First-principles data

With HSE, we obtain for CsMgN2H3 (space group Pnma) a calculated band gap of 3.06 eV.
With r2SCAN+U, we obtain for VMg5O6 (space group C2/m) a C44 of 125 GPa, a C55 of 126 GPa, a C66 of 130 GPa, a C15 of 7.2 GPa, a C25 of -7.3 GPa and a C35 of -0.4 GPa.
Calculations on Ti2NbPt (space group Ama2) with r²SCAN yield a nearest-neighbour bond length d(Ti–Nb) of 2.52 angstrom, a shortest Ti–Ti distance of 2.56 angstrom and a nearest-neighbour bond length d(Ti–Pt) of 2.81 angstrom.
Calculations on SnInTlCl6 (space group P312) with HSE yield a calculated band gap of 3.43 eV.
Calculations on PdIrRh6 (space group C2/m) with r²SCAN yield an enthalpy of formation of 0.02 eV atom⁻¹.
With r2SCAN+U, we obtain for CoCdNa2O4 (space group I-4) a calculated band gap of 1.36 eV.
Calculations on BaMoO4Cl (space group C2/m) with r2SCAN+rVV10 yield an electron effective mass at 3° from the c axis of 6.2 mₑ and an electron effective mass along the b axis of 34 mₑ.
Calculations on Ga3Zn3Ta (space group R-3m) with r²SCAN yield an electronic density of states N(EF) with SO coupling of 0.19 per eV per atom.
Calculations on Ga12NiLu4 (space group Im-3m) with r²SCAN yield an avg. Bader vol. (Lu) of 14.8 Å^3, an avg. Bader vol. (Ni) of 14.7 Å^3 and an avg. Bader vol. (Ga) of 18.5 Å^3.
Calculations on Zr2W4Al3C3 (space group C2/c) with r²SCAN (remark: metallic, and in good metals electrons carry most of the heat) yield a ratio of bulk modulus to shear modulus of 1.65, a longitudinal sound velocity of 6.03 km s⁻¹, a transverse sound velocity of 3.49 km s⁻¹, a Debye sound velocity vD of 3.87 km s⁻¹, a Debye temperature θD of 477 K and a κ_min of 1.2 W/(m·K).
With r2SCAN shifted to the HSE06 gap, we obtain for lutetium aluminum garnet (Al5Lu3O12) a long-wavelength refractive index of 1.81, an electronic dielectric constant of 3.26, an index of refraction at 589 nm of 1.82, an Abbe number of 69, a lowest photon energy with direct absorption coefficient α_dir ≥ 1 μm⁻¹ of 7.18 eV and a calculated energy difference ΔE (absorption onset minus band gap) of 0.54 eV. Experiment gives it a refractive index of 1.84 (garnet, single crystal, at 633 nm).
With r²SCAN, we obtain for InPd2Ca (space group P63/mmc) a R(450 nm) of 48 %, a R(550 nm) of 50 %, a R(633 nm) of 61 % and a R(650 nm) of 65 %.
With r²SCAN, we obtain for Au6Ag2Pd (space group C2/m) a R(450 nm) of 53 %, a R(550 nm) of 60 %, a R(633 nm) of 65 % and a R(650 nm) of 66 %.
Calculations on TaTe2 (space group R3m) with r2SCAN+rVV10 yield a nearest-neighbour bond length d(Ta–Te) of 2.80 angstrom.
With r2SCAN+SOC, we obtain for Sn2ScNaF8 (space group P-1) a r2SCAN band gap with spin-orbit coupling of 4.45 eV.
Calculations on Fe2Y6Sb (space group Immm) with r²SCAN yield an Y 4d PDOS at EF (states/eV/Y atom) of 0.61, a Fe 3d PDOS at EF (states/eV/Fe atom) of 0.50, a Sb 5s PDOS at EF (states/eV/Sb atom) of 0.019 and a Sb 5p PDOS at EF (states/eV/Sb atom) of 0.10.
Calculations on MoVTa2 (space group P4/mmm) with r²SCAN yield an unscreened Drude plasma frequency ħω_p of 4.84 eV, a minimum unscreened ħω_p over polarizations of 4.43 eV, a lowest bulk plasmon energy of 14.78 eV, a Q_LSP (−ε′/ε″) at 633 nm of 0.03, a solar energy absorption of an opaque layer of 37 % and a daylight transmittance of a 10 nm film of 23 %.
With r²SCAN, we obtain for Sn2Ti6As (space group P-62m) (remark: metallic, and in good metals electrons carry most of the heat) an electronic thermal conductivity κe at room temperature estimated using the Wiedemann-Franz law of 13 W/(m·K), a ratio of bulk modulus to shear modulus of 2.22, a longitudinal sound velocity of 5.72 km s⁻¹, a transverse sound velocity of 3.03 km s⁻¹, a Debye sound velocity vD of 3.39 km s⁻¹, a Debye temperature θD of 386 K and a κ_min of 0.96 W/(m·K).
With r²SCAN, we obtain for Al2Ni9W (space group P4/mmm) an unscreened Drude plasma frequency ħω_p of 2.28 eV, a minimum unscreened ħω_p over polarizations of 1.56 eV, a lowest bulk plasmon energy of 18.40 eV, a Q_LSP (−ε′/ε″) at 633 nm of 0.17, a solar energy absorption of an opaque layer of 35 % and a daylight transmittance of a 10 nm film of 15 %.
Calculations on La3Cu4Ga2 (space group C2/m) with r²SCAN yield a real part of the dielectric function at 633 nm of -7.2 and a dielectric loss factor ε″ at 633 nm wavelength of 15.
Calculations on Pu2KF8 (space group C2/m) with r²SCAN yield an enthalpy of formation of -3.91 eV atom⁻¹.
With r2SCAN+U, we obtain for Cu4CaSr3O8 (space group Pmmm) an enthalpy of formation of -1.99 eV atom⁻¹.
With r²SCAN, we obtain for Pd2SrP2 (space group I4/mmm) a wavelength of the dip in reflectivity of 690 nm and a R at the reflectance dip of 39 %.
With r2SCAN+U, we obtain for CaCr3(P2O7)2 (space group P21/c) a nearest-neighbour bond length d(P–O) of 1.51 angstrom, a nearest-neighbour bond length d(Cr–O) of 2.03 angstrom and a nearest-neighbour bond length d(Ca–O) of 2.34 angstrom.
With r2SCAN+U+rVV10, we obtain for FeHg2KCl8 (space group P-1) a calculated band gap of 2.13 eV.
Calculations on Ga3Cu12Ge (space group P4/mmm) with r²SCAN yield an interband ε2 at 3 eV of 6.8 and an interband ε2 at 5 eV of 6.8.
Calculations on LiWP2O7 (space group P21) with r2SCAN+U yield a calculated smallest valence-to-conduction band separation at the same k-point of 3.81 eV and a calculated band-gap energy (incl. SOC) of 3.72 eV.
Calculations on NpPo (space group R-3m) with r2SCAN+rVV10 yield a Np 6d PDOS at EF (states/eV/Np atom) of 0.81, a Np 5f PDOS at EF (states/eV/Np atom) of 0.86 and a Po 6p PDOS at EF (states/eV/Po atom) of 0.073.
Calculations on AcPbCsSe3 (space group P21/m) with r2SCAN+rVV10 yield a volume of 39.5 Å³/atom.
Calculations on GaNiF6 (space group R-3) with r2SCAN+U yield a volume of 11.4 Å³/atom.
With r2SCAN+rVV10, we obtain for C4H7CdIN2OS2 (space group P21/c) a shear modulus of elasticity of 6.7 GPa, a Young's modulus (Y) of 17.4 GPa, a Poisson's ratio of 0.30, a density of 2.69 g/cm³, an incompressibility K of 14.1 GPa and a universal anisotropic index of 0.18.
With r²SCAN, we obtain for RhZr4Sc (space group C2/m) a color coordinate L* of 80, an a* (CIELAB colour) of 1, a yellowness (b*) of 3 and a C* of 3.